amorphous SiO<sub>2</sub> surface with OH at an areal density of 4.1 nm⁻², surface O atom (bonded to Si, and to C of the adsorbate; 2.1 Å below the adsorbate-free surface's top heavy atom) beside reacted acetone (inserted into a surface Si-O bond), coverage 0.69 per nm² by HSE06 ΔSCF on r2SCAN+rVV10 geometries (remark: its lab check passed, but had no case like this; one small patch, and a learned potential made the glass; the surface is metastable, as it has a lower form; other products may be lower) → O 1s XPS peak position on a binding-energy scale zeroed at the adsorbate-free surface's vacuum level and calibrated with one measured line 538.10 eV, E<sub>B</sub>(O 1s) − E<sub>B</sub>(substrate O 1s) -0.07 eV
amorphous organosilicate dielectric (SiCOH) averaging 0.67 methyl groups per silicon atom (simulated as Si<sub>27</sub>C<sub>18</sub>O<sub>45</sub>H<sub>54</sub>), reaction Si-O + CH3OH → Si-OCH3 + H-O of one molecule with one Si-O bond, at one 1.63 Å bond picked for a low transition state and for a low product, with the attacked Si bonded to 4 O, and the leaving O to 2 Si at an angle of 126° to the bond, with the molecule beside it, before it reacts by r2SCAN+rVV10 (remark: the glass is a bond-switching model) → separation between the Si under attack and the departing O 1.63 Å, Si–O distance (attacked atom to the molecule's O) 4.43 Å, distance between the O of the molecule and the transferred H 0.97 Å, distance of the transferred hydrogen atom from the leaving oxygen atom 4.17 Å
vacancy on an inner site of S in free-standing monolayer TiS3 by dielectric-dependent range-separated hybrid r2SCAN (remark: a shallow level, mostly set by the cell's size; depends on the cell's size; the same atoms are lower as another defect; such values missed their lab check) → donor level (0/+) above E<sub>v</sub> 0.91 eV, donor level (0/+) below E<sub>c</sub> 0.60 eV, charge-state transition energy E(+1/0) on the absolute vacuum scale -5.12 eV
initially clean Si(100)-p(2×2) with buckled dimers after adsorption of 13.5 H atoms per nm², 1.18 nm² cell by r2SCAN+rVV10 (remark: a rebuilt layer, which a real surface needn't reach) → mean Bader charge before modification of surface Si bonded to 1 H of the added atoms 0.07 e, avg. Bader partial charge, surface Si carrying 1 added H, after modification 0.68 e, pre-modification average Si–Si back-bond distance (bonds that remain unbroken) at surface Si sites that bind 1 added H 2.373 Å, post-modification average Si–Si back-bond distance (unbroken bonds) at surface Si sites with 1 added H 2.349 Å
Y-doped wurtzite GaN with Y on 16.7% of cation sites, (0001) film at -2% biaxial strain, one quasi-random Ga40Y8N48 cell, lowest unconstrained path found for polarization reversal in 48 formula units by DFT-LDA (remark: not checked against measurements) → polarization switching barrier 98.1 meV per formula unit
anatase TiO<sub>2</sub> co-doped with 1 Al and 1 Sb on Ti sites per 8 formula units, lowest arrangement found, stress-free, space group P-42m by r2SCAN+rVV10 (remark: not checked against measurements) → effective coordination number (ECN) of aluminum 6, maximum deviation of aluminum from its ideal crystallographic position 0.00 Å, mean bond distance around Sb 1.972 Å, shortest bond distance involving antimony 1.965 Å, effective coordination number (ECN) of antimony 6, maximum deviation of antimony from its ideal crystallographic position 0.00 Å
R-type H-MoTe<sub>2</sub> homobilayer with AbA BcB registry, at +2% biaxial strain, sites lettered from the bottom, anions in capitals by rev-vdW-DF2 (remark: not checked against measurements) → potential step (top vacuum minus bottom vacuum) -68.6 mV, interlayer shear phonon frequency with the layers treated as rigid 16.9 cm^-1, ω<sub>LBM</sub> (rigid layers) 25.1 cm^-1, splitting between the two highest valence bands at K 79 meV, difference in mean electrostatic potential at the atomic sites (upper layer minus lower) -65.5 mV
NiAl (Pm-3m), under a constant hydrostatic pressure of 8 GPa, in tension along [100], other stresses relaxed, stress and strain counted from the hydrostatic state by r2SCAN meta-GGA (remark: past the first instability in r2SCAN) → spacing of the Ni-Ni neighbours stretched most by the load at 55% strain in tension 4.373 Å, spacing of the Ni-Ni neighbours stretched most by the load at 57.5% strain in tension 4.444 Å, spacing of the Ni-Ni neighbours stretched most by the load at 60% strain in tension 4.514 Å, spacing of the Ni-Ni neighbours stretched most by the load at 62.5% strain in tension 4.585 Å, spacing of the Ni-Ni neighbours stretched most by the load at 65% strain in tension 4.655 Å, spacing of the Ni-Ni neighbours stretched most by the load at 67.5% strain in tension 4.726 Å
amorphous InGaZnO_x (In/Ga/Zn molar ratio 4/2/3), Zn atom (bonded to 4 O; 2.60 Å from the defect) at interstitial H (charge -1; as a hydroxyl; nearest metals Zn at 2.3 Å, Ga at 2.3 Å, Zn at 2.6 Å, Zn at 2.7 Å and In at 2.7 Å) by r2SCAN meta-GGA (remark: such values missed their lab check; a learned potential made the glass; metals trap two of the electrons, and in HSE06 such forms are almost never as stable as charge +1) → zinc-67 quadrupolar coupling C_Q -25.6 MHz, asymmetry parameter η of the electric field gradient tensor 0.75
one Ir atom on free-standing monolayer 1H-MoS2 with one Mo vacancy, where it lands by r2SCAN+rVV10 (remark: this method missed its lab check) → perpendicular distance from the mid-plane of the sheet 0.00 Å
a-Si<sub>3</sub>N<sub>4</sub>, reaction Si-N + NH3 → Si-NH2 + H-N of one molecule with one Si-N bond, at one 1.65 Å bond picked for a low transition state and for a low product, with the attacked Si bonded to 4 N, and the leaving N to 3 Si at angles of 118° and 132° to the bond by r2SCAN+rVV10 (remark: this method missed its lab check on reaction energies; a learned potential made the glass; the attacked bond doesn't fully break) → reaction energy relative to the gas-phase molecule and the pristine glass (negative = exothermic) -0.29 eV
wurtzite BeO (No. 186), Si incorporated on the O sublattice by DD-RSH-CAM (remark: the host's gap may be too wide) → donor level (0/+) above E<sub>v</sub> 6.28 eV, donor level (0/+) below E<sub>c</sub> 5.40 eV, acceptor level (−/0) above E<sub>v</sub> 7.16 eV, acceptor level (−/0) below E<sub>c</sub> 4.51 eV, double acceptor level (2−/−) above E<sub>v</sub> 7.98 eV, double acceptor level (2−/−) below E<sub>c</sub> 3.70 eV
thermal (plasma-free) ALD of Mo on Mo(110), MoF<sub>6</sub> + N<sub>2</sub>H<sub>4</sub> chemistry, doses: 10 Pa for 2 s then 100 Pa for 10 s, with 5 s purges by a mean-field microkinetic model on rev-vdW-DF2 (worse than guessing on published processes) (remark: this model missed its lab check; saturation is unsure, as dense layers rebuild the surface; no growth of Mo, with solid MoN favoured; that may be false, as this functional puts deposition too far uphill) → net Mo GPC at 200 °C 0.00 atoms/nm², net Mo GPC at 300 °C 0.00 atoms/nm², net Mo GPC at 400 °C 0.032 atoms/nm²
amorphous GaZnO_x (Ga/Zn = 5/1), O atom (bonded to 3 Ga at 1.85 to 1.92 Å), defect-free, quenched sample 1 by HSE06 on r2SCAN geometries (remark: such values missed their lab check; a learned potential made the glass) → ¹⁷O QCC (C_Q) 6.28 MHz
Cu_Si in PtSi(011) (Si termination, depth 1.9 Å), axes b < a < c by RPBE on rescaled rev-vdW-DF2 geometries (remark: the same calculation in rev-vdW-DF2 missed its lab check on pure metals) → reaction energy ΔE for host + Cu(s) → Cu-substituted host + Si(s) 0.87 eV, segregation energy ΔE<sub>seg</sub> referenced to a like site 5.1 Å beneath the surface (negative values favour this site) 0.35 eV
clean Cu(111) surface, surface Cu atom (bonded to 9 Cu, and to Al of the adsorbate; 0.1 Å below the adsorbate-free surface's top heavy atom) beside intact adsorbed AlF3, coverage 1.14 per nm² by PBEsol ΔSCF on r2SCAN+rVV10 geometries (remark: its lab check passed, but had no case like this) → Cu 2p3/2 XPS peak position on a Fermi-referenced binding-energy scale calibrated with one measured line 932.90 eV, E<sub>B</sub>(Cu 2p3/2) − E<sub>B</sub>(substrate Cu 2p3/2) 0.09 eV
isolated neutral Cr–In atom pair, lowest electronic state found, spin-unrestricted by scalar-relativistic r2SCAN → number of excess majority-spin electrons at a distance of 2.4 Å 5, number of excess majority-spin electrons at a distance of 2.6 Å 5
the reaction Al(CH3)3* → Al(CH3)2* + CH3* on Al/Sc-terminated Al3Sc(111) precovered with 16.4 Al per nm², 1.16 nm² cell by rev-vdW-DF2 (remark: this method missed its lab check on clean surfaces' barriers; the surface itself rearranges; an adsorbed state may be short-lived; only an estimate, as no saddle converged) → forward activation barrier from the adsorbed reactant 0.02 eV
wurtzite GaN, pair made of Ca incorporated on the Ga sublattice and P incorporated on the N sublattice, charge +1, C1 symmetry, local vibrational mode: the highest of 3, in a phonon gap by RPBE at r2SCAN's lattice (remark: its lab check passed, but had no case like this) → wave number within the harmonic approximation 486 cm^-1
aqueous [CrCl(OH)(H2O)4]⁺, octahedral, quartet by ωB97M-V/SMD//B3LYP-D4 with no outer waters → IAO partial charge of Cr 1.47 e, q<sub>IAO</sub>(Cl ligand) -0.61 e, OH ligand charge (IAO) -0.55 e, ⟨q<sub>IAO</sub>⟩ of the H₂O ligands 0.17 e, q<sub>IAO</sub>(most positive H) 0.445 e, Cr spin population 2.91
aqueous cleavage of the Si-O bond of Si(CH3)-O at a corner of the cage Si4O6, whose other corners bear H (a cluster model of a low-k organosilicate) by HF with H3O⁺, 3 further explicit waters, etchant at 1 mol/L, its parts already together, associative path by LC-ωPBE-D3(BJ)/SMD//B3LYP-D4 (remark: this method missed its lab check; the change with temperature is unreliable) → common logarithm of the transition-state theory (TST) rate per bond per second with 1 molar pre-associated etchant at 80 °C 0.0
H<sub>2</sub>O<sub>2</sub>-mediated In–O bond scission in the In<sub>2</sub>O<sub>3</sub> model cluster In(OH)F(H<sub>2</sub>O)-OIn(OH)<sub>2</sub>(H<sub>2</sub>O) in water without cleavage of the etchant's O–O bond, 3 further explicit waters, etchant at 1 mol/L, an alternative to the lowest path found, a path on which the metal first binds the new group by r2SCAN-D4/SMD//B3LYP-D4 (remark: this method missed its lab check; the metal has fewer neighbors than in many solids, so may react far more easily than its film; the metal may hold too few waters; ωB97M-V's barriers on metals are below measured ones; forms with a further bridge, which can be much lower, were left out) → Gibbs free energy barrier at 25 °C (largest rise from the reactants or any preceding minimum) 51.6 kJ mol⁻¹
α-Al<sub>2</sub>O<sub>3</sub>, Pd incorporated on the Al sublattice, charge +1 by r2SCAN meta-GGA → off-centre shift of palladium relative to the lattice site 0.07 Å
gas-phase DI channel e⁻ + AsFBr → 2e⁻ + AsF⁺ + Br by CCSD(T)//ωB97X-D3(BJ) (remark: not checked against measurements) → thermochemical threshold at 0 K 11.96 eV